DFT results

Q: What does r2SCAN+rVV10 give for the reaction Si-C + CH3OH → Si-OCH3 + H-C of one molecule with one Si-C bond in hydrogen-free a-SiOC containing 9 at.% carbon (Si<sub>42</sub>C<sub>10</sub>O<sub>64</sub> cell) (at one 1.97 Å bond picked for a low product, with the attacked Si bonded to 3 O and 1 C, and the leaving C to 4 Si at angles of 100°, 110° and 111° to the bond, in the product) (remark: the glass is a bond-switching model)?
A: The net Bader charge of the silicon atom under attack is 3.25 e, the Bader charge of the leaving carbon is -2.16 e, the AIM charge on the oxygen atom from the reactant molecule is -1.39 e and the Bader effective charge of the H atom that undergoes transfer is 0.06 e.

Q: What does r2SCAN+rVV10 give for the reaction Si-N + CH3OH → Si-OCH3 + H-N of one molecule with one Si-N bond in amorphous Si<sub>40</sub>O<sub>40</sub>N<sub>18</sub>C<sub>10</sub>H<sub>14</sub> cell representing SiOCN with 11 at.% H (at one 1.74 Å bond picked for a low transition state, with the attacked Si bonded to 1 O and 3 N, and the leaving N to 3 Si at angles of 110° and 115° to the bond, at the transition state) (remark: the glass is a bond-switching model; the attacked bond doesn't fully break)?
A: The net Bader charge of the silicon atom under attack is 3.16 e, the Bader charge of the leaving nitrogen is -2.19 e, the AIM charge on the oxygen atom from the reactant molecule is -1.30 e and the Bader effective charge of the H atom that undergoes transfer is 0.57 e.

Task: estimate the r2SCAN+rVV10 result for the reaction Si-N + HBr → Si-Br + H-N of one molecule with one Si-N bond in amorphous Si<sub>52</sub>N<sub>56</sub>H<sub>16</sub> (a model of Si-rich SiN:H at 13 at.% H concentration) (at one 1.74 Å bond picked for a low transition state and for a low product, with the attacked Si bonded to 2 N and 2 Si, and the leaving N to 1 H and 2 Si at angles of 113° and 138° to the bond, with the molecule beside it, before it reacts) (remark: the glass is a bond-switching model).
Answer: net Bader charge of the silicon atom under attack 1.60 e, Bader charge of the leaving nitrogen -1.96 e, AIM charge on the bromine atom from the reactant molecule -0.31 e and Bader effective charge of the H atom that undergoes transfer 0.21 e

Q: What does r2SCAN+rVV10 give for the reaction Si-O + NH3 → Si-NH2 + H-O of one molecule with one Si-O bond in Hf<sub>2</sub>Si<sub>2</sub>O<sub>5</sub>N<sub>2</sub> (amorphous) (at one 1.61 Å bond picked for a low transition state, with the attacked Si bonded to 3 O and 1 N, and the leaving O to 1 Si and 1 Hf at an angle of 166° to the bond, before the molecule comes) (remark: a learned potential made the glass)?
A: The net Bader charge of the silicon atom under attack is 3.22 e and the Bader charge of the leaving oxygen is -1.49 e.

Q: What does r2SCAN+rVV10 give for the reaction Si-O + HCl → Si-Cl + H-O of one molecule with one Si-O bond in Al<sub>2</sub>SiO<sub>5</sub> (amorphous) (one low-TS site: 1.57 Å Si–O bond, target Si with 4 O nearest neighbours, departing O with 1 Si and 1 Al nearest neighbours at an angle of 134° to the bond, after reaction (product)) (remark: a learned potential made the glass; other bonds change too; the attacked bond doesn't fully break)?
A: The net Bader charge of the silicon atom under attack is 3.21 e, the Bader charge of the leaving oxygen is -1.52 e, the AIM charge on the chlorine atom from the reactant molecule is -0.77 e and the Bader effective charge of the H atom that undergoes transfer is 0.68 e.

Q: What does r2SCAN+rVV10 give for the reaction Si-O + HBr → Si-Br + H-O of one molecule with one Si-O bond in La<sub>2</sub>Si<sub>2</sub>O<sub>7</sub> (amorphous) (pre-reaction complex at one 1.66 Å bond chosen for a low-energy transition state, attacked Si bonded to 4 O, leaving O bonded to 2 Si, Si–O–Si angle 123°) (remark: a learned potential made the glass; other bonds change too; the molecule is no longer intact at the start)?
A: The net Bader charge of the silicon atom under attack is 3.20 e, the Bader charge of the leaving oxygen is -1.56 e, the AIM charge on the bromine atom from the reactant molecule is -0.63 e and the Bader effective charge of the H atom that undergoes transfer is 0.57 e.

Task: estimate the r2SCAN+rVV10 result for the reaction Si-O + CH3OH → Si-OCH3 + H-O of one molecule with one Si-O bond in Si<sub>2</sub>N<sub>2</sub>O (amorphous) (product of the attack on Si with 3 O and 1 N neighbours, at one 1.63 Å bond chosen for a low-lying transition state, the departing O joined to 2 Si at 122° to the bond) (remark: a learned potential made the glass; the attacked bond doesn't fully break).
Answer: net Bader charge of the silicon atom under attack 3.21 e, Bader charge of the leaving oxygen -1.51 e, AIM charge on the oxygen atom from the reactant molecule -1.41 e and Bader effective charge of the H atom that undergoes transfer 0.68 e

Task: estimate the r2SCAN+rVV10 result for the reaction Si-O + H2S → Si-SH + H-O of one molecule with one Si-O bond in fluorinated silicate glass (SiOF) containing 7 at.% F (Si<sub>36</sub>F<sub>8</sub>O<sub>68</sub> cell) (at one 1.62 Å bond picked for a low transition state, with the attacked Si bonded to 1 F and 3 O, and the leaving O to 2 Si at an angle of 122° to the bond, with the molecule beside it, before it reacts) (remark: the glass is a bond-switching model).
Answer: net Bader charge of the silicon atom under attack 3.27 e, Bader charge of the leaving oxygen -1.62 e, AIM charge on the sulfur atom from the reactant molecule 0.08 e and Bader effective charge of the H atom that undergoes transfer 0.00 e

Task: estimate the r2SCAN+rVV10 result for the reaction Si-O + NH3 → Si-NH2 + H-O of one molecule with one Si-O bond in TiSi<sub>2</sub>O<sub>6</sub> (amorphous) (at one 1.61 Å bond picked for a low product, with the attacked Si bonded to 4 O, and the leaving O to 1 Si and 1 Ti at an angle of 159° to the bond, in the product) (remark: a learned potential made the glass; other bonds change too).
Answer: net Bader charge of the silicon atom under attack 3.22 e, Bader charge of the leaving oxygen -1.25 e, AIM charge on the nitrogen atom from the reactant molecule -1.61 e and Bader effective charge of the H atom that undergoes transfer 0.65 e

Q: What does r2SCAN+rVV10 give for the reaction Si-O + HCl → Si-Cl + H-O of one molecule with one Si-O bond in amorphous SiO2 of ordinary density, built by bond switching (at one 1.61 Å bond picked as typical, with the attacked Si bonded to 4 O, and the leaving O to 2 Si at an angle of 146° to the bond, with the molecule beside it, before it reacts) (remark: the glass is a bond-switching model)?
A: The net Bader charge of the silicon atom under attack is 3.27 e, the Bader charge of the leaving oxygen is -1.63 e, the AIM charge on the chlorine atom from the reactant molecule is -0.27 e and the Bader effective charge of the H atom that undergoes transfer is 0.29 e.

Task: estimate the r2SCAN+rVV10 result for the reaction Si-N + H2 → Si-H + H-N of one molecule with one Si-N bond in Si<sub>4</sub>O<sub>5</sub>N<sub>2</sub> (amorphous) (in the product, for one typical 1.73 Å Si–N bond, with the attacked Si bonded to 2 O and 2 N and the leaving N to 3 Si at 131° and 131° to the bond) (remark: a learned potential made the glass; the attacked bond doesn't fully break).
Answer: net Bader charge of the silicon atom under attack 3.12 e, Bader charge of the leaving nitrogen -2.00 e, Bader charge of the molecule-derived attacking H -0.70 e and Bader effective charge of the H atom that undergoes transfer 0.46 e